crystal; space group; functional; volume [Å³/atom]
HfZnGa2; P4/mmm; hybrid DFT (HSE06); 16.4